gas-phase ion-pair formation e⁻ + RuCpH(CO)2 → RuCp(CO)2⁺ + H⁻ + e⁻ / B2GP-PLYP-D3(BJ)//ωB97X-D3(BJ) (remark: not checked against measurements) / reaction threshold energy from thermochemistry at 0 K 9.57 eV
the gas-phase dissociative ionization e⁻ + WF5Cl → WF4Cl⁺ + F + 2 e⁻ / CCSD(T)//ωB97X-D3(BJ) (remark: not checked against measurements; some of this molecule's thresholds have a large triples correction) / reaction threshold energy from thermochemistry at 0 K 13.53 eV
CO⁺ + Ni(CO)<sub>2</sub>(OH<sub>2</sub>) + 2e⁻ fragmentation channel of gas-phase Ni(CO)<sub>3</sub>(OH<sub>2</sub>) under electron impact / PBE0-D3(BJ)//ωB97X-D3(BJ) (remark: not checked against measurements) / reaction threshold energy from thermochemistry at 0 K 15.12 eV
gas-phase dissociative ionization e⁻ + Cu(nacnac)(PH3) → Cu(PH3)⁺ + nacnac + 2 e⁻, nacnac: N,N'-dimethyl-2,4-pentanediiminato / PBE0-D3(BJ)//ωB97X-D3(BJ) (remark: not checked against measurements) / reaction threshold energy from thermochemistry at 0 K 9.94 eV
gas-phase dissociative ionization e⁻ + InMe(OMe)2 → In(OMe)2⁺ + CH3 + 2 e⁻ / B2GP-PLYP-D3(BJ)//ωB97X-D3(BJ) (remark: not checked against measurements) / reaction threshold energy from thermochemistry at 0 K 9.91 eV
gas-phase dissociative electron attachment e⁻ + SnMe3(OCH2CF3) → SnMe2(OCH2CF3) + CH3⁻ / ωB97M-V//ωB97X-D3(BJ) (remark: not checked against measurements) / reaction threshold energy from thermochemistry at 0 K 2.92 eV
O atom elimination from FCO upon gas-phase electron capture to leave the CF⁻ anion / r2SCAN-D4//ωB97X-D3(BJ) (remark: not checked against measurements) / reaction threshold energy from thermochemistry at 0 K 6.42 eV
the gas-phase dissociative ionization e⁻ + Ir(Me-amd)(cod) → Ir(cod)⁺ + Me-amd + 2 e⁻, Me-amd: N,N'-dimethylacetamidinato, cod: 1,5-cyclooctadiene / B2GP-PLYP-D3(BJ)//ωB97X-D3(BJ) (remark: not checked against measurements) / reaction threshold energy from thermochemistry at 0 K 10.87 eV
the gas-phase dissociative ionization e⁻ + AlH2(OEt) → AlH(OEt) + H⁺ + 2 e⁻ / r2SCAN-D4//ωB97X-D3(BJ) (remark: not checked against measurements) / reaction threshold energy from thermochemistry at 0 K 17.01 eV
electron-impact ion-pair formation from gas-phase YOF giving YF⁺ and O⁻ / r2SCAN-D4//ωB97X-D3(BJ) (remark: not checked against measurements) / reaction threshold energy from thermochemistry at 0 K 11.41 eV
ion-pair process e⁻ + GaCl<sub>2</sub>(AsH<sub>3</sub>) → [GaCl<sub>2</sub>]⁻ + [AsH<sub>3</sub>]⁺ + e⁻ (gas phase) / B2GP-PLYP-D3(BJ)//ωB97X-D3(BJ) (remark: not checked against measurements) / reaction threshold energy from thermochemistry at 0 K 7.03 eV
the gas-phase ion-pair formation e⁻ + NbOCl → NbO⁺ + Cl⁻ + e⁻ / B2GP-PLYP-D3(BJ)//ωB97X-D3(BJ) (remark: not checked against measurements) / reaction threshold energy from thermochemistry at 0 K 8.11 eV
the gas-phase dissociative ionization e⁻ + Nb(O)Me2 → Nb(O)Me⁺ + CH3 + 2 e⁻ / B2GP-PLYP-D3(BJ)//ωB97X-D3(BJ) (remark: not checked against measurements) / reaction threshold energy from thermochemistry at 0 K 10.21 eV
gas-phase dissociative electron attachment e⁻ + AlMeF2 → AlMeF + F⁻ / PBE0-D3(BJ)//ωB97X-D3(BJ) (remark: not checked against measurements) / reaction threshold energy from thermochemistry at 0 K 3.32 eV
gas-phase dissociative ionization e⁻ + InMe3(NH3) → InMe3⁺ + NH3 + 2 e⁻ / B2GP-PLYP-D3(BJ)//ωB97X-D3(BJ) (remark: not checked against measurements) / reaction threshold energy from thermochemistry at 0 K 8.58 eV
gas-phase reaction e + MnBr(CO)4 → Mn(CO)4 + Br⁺ + 2e / ωB97M-V//ωB97X-D3(BJ) (remark: not checked against measurements; a ground state's spin is unsure) / reaction threshold energy from thermochemistry at 0 K 15.16 eV
H atom elimination from HfHF<sub>3</sub> upon gas-phase electron capture to leave the HfF<sub>3</sub>⁻ anion / ωB97M-V//ωB97X-D3(BJ) (remark: not checked against measurements) / reaction threshold energy from thermochemistry at 0 K 2.21 eV
gas-phase reaction e + C<sub>5</sub>F<sub>12</sub> → CF<sub>3</sub>CF<sub>2</sub>CFCF<sub>2</sub>CF<sub>3</sub> + F⁺ + 2e, parent molecule: perfluoropentane / PBE0-D3(BJ)//ωB97X-D3(BJ) / reaction threshold energy from thermochemistry at 0 K 22.04 eV
the gas-phase dissociative ionization e⁻ + Sn(CH2SiMe3)Cl3 → Sn(CH2SiMe3)Cl2 + Cl⁺ + 2 e⁻ / B2GP-PLYP-D3(BJ)//ωB97X-D3(BJ) (remark: not checked against measurements) / reaction threshold energy from thermochemistry at 0 K 16.60 eV
gas-phase dissociative ionization e⁻ + BMe(OEt) → B(OEt) + CH3⁺ + 2 e⁻ / r2SCAN-D4//ωB97X-D3(BJ) (remark: not checked against measurements) / reaction threshold energy from thermochemistry at 0 K 12.70 eV
gas-phase EI fragmentation pathway Pt(C<sub>2</sub>H<sub>4</sub>)(CO)<sub>3</sub> + e⁻ → [Pt(C<sub>2</sub>H<sub>4</sub>)(CO)<sub>2</sub>]⁺ + CO + 2e⁻ / PBE0-D3(BJ)//ωB97X-D3(BJ) (remark: not checked against measurements) / reaction threshold energy from thermochemistry at 0 K 8.72 eV
electron-attachment-induced cleavage of vapor-phase GeH<sub>2</sub>(CO) into neutral GeH(CO) and the atomic hydrogen anion / PBE0-D3(BJ)//ωB97X-D3(BJ) (remark: not checked against measurements) / reaction threshold energy from thermochemistry at 0 K 2.01 eV
electron-attachment-induced cleavage of vapor-phase CF<sub>3</sub>CF<sub>2</sub>CH<sub>3</sub> into neutral CF<sub>3</sub>CF<sub>2</sub>CH<sub>2</sub> and the atomic hydrogen anion, parent molecule: 1,1,1,2,2-pentafluoropropane / PBE0-D3(BJ)//ωB97X-D3(BJ) (remark: not checked against measurements) / reaction threshold energy from thermochemistry at 0 K 3.74 eV
dissociative ionization of gas-phase TaO<sub>2</sub>I by electron impact to give TaO<sub>2</sub>⁺ + I + 2e⁻ / PBE0-D3(BJ)//ωB97X-D3(BJ) (remark: not checked against measurements) / reaction threshold energy from thermochemistry at 0 K 11.89 eV